Simulation summary

aqueous-phase [Hf(C₂H₄NO₂)(OH)₂(H₂O)₃]+, pentagonal bipyramidal, singlet, ligand bound by 1 amine N and 1 carboxyl O; ligand, in any protonation state: glycinate | B3LYP-D4/C-PCM with 12 explicit outer waters | average Hf–O bond distance for coordinated carboxy groups: 2.155 Å | mean Hf–N_amine distance: 2.376 Å | mean Hf–O(hydroxo) distance: 2.053 Å | average Hf–O distance to the coordinated water molecules: 2.243 Å | number of hydrogen bonds donated to outer-sphere water molecules: 6 | count of accepted hydrogen bonds from outer-sphere water: 4
reaction CO* → C* + O* on Ni/Si-terminated NiSi(111) precovered with 8.6 CO per nm², cell cross-section 1.16 nm^2 | harmonic transition-state theory on optB88-vdW//rev-vdW-DF2 (remark: the same calculation in rev-vdW-DF2 missed its lab check on clean surfaces' barriers; the surface itself rearranges; the layer rearranges into a higher form than its reference, and a lower one may exist; the barrier may be far too high, as the path may not begin at the reactant's lowest pose) | log10 of the reverse rate constant in s⁻¹ at 300 °C, per site at unit coverages: -9.5
O out-diffusion at the Ru(10-11) surface, 10.6 oxygen adatoms per square nanometer (7 per cell), all left on the surface but the most weakly bound, which reaches its best buried site no deeper than 2.15 Å from its best site 2.15 to 4.3 Å down | rev-vdW-DF2 + harmonic transition-state theory (remark: not checked against measurements) | rate constant at 200 °C expressed as log₁₀(k/s⁻¹): -2.3 | rate constant at 300 °C expressed as log₁₀(k/s⁻¹): 0.4 | rate constant at 400 °C expressed as log₁₀(k/s⁻¹): 2.3
gaseous Mo(CO)5(thf), name: pentacarbonyl(tetrahydrofuran)molybdenum | ωB97M-V//ωB97X-D3(BJ) | Mo 4d character of the vertically ionized orbital: 63 % | O 2p character of the vertically ionized orbital: 21 % | C 2p character of the vertically ionized orbital: 12 % | RMS radius of the orbital vacated by vertical ionization: 1.9 Å
NH₂/NH-terminated β-Si₃N₄(0001) (6.0 NH₂ nm⁻², 6.0 NH nm⁻²), band of the antisymmetric Si-N stretch of N bonded to Hf and two Si (one mode per cell) at the reacting site before the step N-HfCl2(NH2)* + NH3 → N-HfCl(NH2)2* + HCl (earlier: HfCl4 binds at N-H and loses Cl as HCl, then NH3 replaces the grafted group's Cl with NH2, releasing HCl), supercell cross-section 1.5 nm² | r2SCAN+rVV10 (remark: such values missed their lab check in r2SCAN+rVV10) | wave number (harmonic): 1064 cm-1 | harmonic wavenumber after deuteration (H → D): 1063 cm-1
hexagonal La2O3 (P-3m1), Sb on La's site, net spin 1 μB at charge -1 and 0 μB at charge -2, in a metastable form at charge -2 | r2SCAN meta-GGA (remark: one charge is never the lowest (negative U); the host also self-traps holes; such values missed their lab check) | photoluminescence linewidth at 0 K for recombination of a valence-band hole with the defect in charge state -2: 0.44 eV
HfSiO₄ in the amorphous state, reaction Si-O + NH3 → Si-NH2 + H-O of one molecule with one Si-O bond, one reaction site chosen for a low transition state: 1.59 Å bond, attacked Si 4-fold coordinated by O, leaving O linked to 1 Si and 1 Hf at 117° from the bond | r2SCAN+rVV10 (remark: barely checked against measurements; a learned potential made the glass; other bonds change too; probably about 0.2 eV too low, to judge by coupled cluster on molecules; the search is unsure in glasses with a metal; includes the molecule's move from another atom, where it may react more easily; the attacked bond doesn't fully break) | energy barrier relative to the most stable pre-reaction complex at the bond: 1.67 eV
diffusion of the interstitial N along the coincidence interface of NiAl(110) with Ru(0001), surface cell ratio 8:15, misorientation 30°, Ru strain ε1 = -0.2%, ε2 = -2.2% | RPBE (remark: the same calculation in r2SCAN missed its lab check; an idealized interface) | energy of the defect at the boundary minus that of the same defect in bulk NiAl: -1.01 eV
amorphous In-Ga-Zn oxide (In:Ga:Zn = 5:1:6), Zn atom (bonded to 5 O; 3.16 Å from the defect) at an O vacancy holding one H (charge -1; as H on metal; the missing O was bonded to 2 In and 1 Ga; nearest metals Ga at 1.6 Å, In at 1.7 Å, In at 2.4 Å, Zn at 3.3 Å and Zn at 3.7 Å) | HSE06 on r2SCAN geometries (remark: such values missed their lab check; a learned potential made the glass; it may ionize in a larger cell; metals trap two of the electrons, and in HSE06 such forms are almost never as stable as charge +1) | nuclear quadrupole coupling constant C_Q of ⁶⁷Zn: -26.7 MHz
Si₂H₆* → 2 SiH₃* step on the Si-terminated CoSi₂(111) surface at a precoverage of 6.3 CH₂CHCH₂ per nm², cell cross-section 1.12 nm^2 | harmonic transition-state theory on RPBE//rev-vdW-DF2 (remark: the surface itself rearranges; the layer rearranges into a higher form than its reference, and a lower one may exist; the search may have missed a lower arrangement of the layer; no saddle, and the path may rise further) | log10 of the reverse rate constant in s⁻¹ at 300 °C, per site at unit coverages: 6.7
Ga₂O₃ in the amorphous state, Ga atom (neighbours O at 1.84, 1.86 and 1.87 Å; H at 1.52 Å; nearest metal Ga at 3.18 Å; 1.52 Å from the defect) at an O vacancy holding two H (charge 0; as two H on metals; the missing O was bonded to 3 Ga; nearest metals Ga at 1.9 Å, Ga at 2.2 Å, Ga at 2.6 Å, Ga at 2.7 Å and Ga at 2.9 Å) | r2SCAN ΔSCF (remark: not checked against measurements; a learned potential made the glass) | ΔEB(Ga 2p) with respect to the pristine-film Ga average: -0.62 eV
O vacancy near the interface of HfO2/SiO2 on Si(001) (model 2), 4.6 Å into the amorphous HfO₂ from interface 3, the second SiO₂/HfO₂ interface, bonded to 3 hafnium atoms | HSE06 hybrid DFT (remark: one site in one model; one charge is only metastable; the glass itself may hold the carrier; not converged with the cell's size; a lower structure may be missing; this method missed its lab check) | Et − Ev (+2/+1), Si: 1.55 eV | depth of the (+2/+1) transition level below the Si conduction band edge: -0.43 eV | Fermi level above the amorphous HfO₂ VBM at which charge states +2 and +1 have equal formation energy: 4.63 eV | Ec − E(+2/+1), amorphous HfO₂: 0.92 eV | Fermi level above the amorphous SiO₂ VBM at which charge states +2 and +1 have equal formation energy: 5.14 eV | Ec − E(+2/+1), amorphous SiO₂: 2.33 eV
S-decorated O vacancy near the interface of amorphous HfO₂ on amorphous In₂O₃, 2.4 Å from interface 1 on the amorphous In₂O₃ side | HISS (remark: one site in one model; one charge is only metastable; the glass itself may hold the carrier; the passivant doesn't stay bonded at the defect; a nearby site is lower; a lower state of another sort isn't counted; includes a wider rearrangement of the stack; the same calculation in HSE06 missed its lab check) | Fermi level above the amorphous In₂O₃ VBM at which charge states +6 and +5 have equal formation energy: 3.60 eV
the reaction Ni2Al3(s) + Ni(CH2CHCH2)Cp(g) → 3 NiAl(s) + 11/2 C(s) + 5/2 CH4(g) | optB88-vdW//rev-vdW-DF2 (remark: this method missed its lab check, putting depositions too far uphill) | electronic reaction energy ΔEr: -5.21 eV | free energy change of the reaction at 200 °C, 1 bar of each gas: -6.00 eV | free energy change of the reaction at 300 °C, 1 bar of each gas: -6.15 eV | free energy change of the reaction at 400 °C, 1 bar of each gas: -6.29 eV
monoclinic HfO₂, space group P21/c, with Al on 12.5% and W on 6.25% of cation sites, zero external stress, random alloy modelled by one Hf₂₆Al₄W₂O₆₄ SQS | HSE06 on r2SCAN+rVV10 geometries (remark: not checked against measurements) | HOMO energy relative to the polar Pca2_1 phase, anion-aligned: 0.09 eV | E_CBM − E_CBM(polar Pca21 phase), aligned at the anions: 0.26 eV
B3-type AlN with cation-site occupancies of 4.17% B and 4.17% Lu, zero external stress, random alloy modelled by one Al₄₄B₂Lu₂N₄₈ SQS | DFT-LDA (remark: not checked against measurements) | energy relative to the wurtzite phase: 50.7 meV per formula unit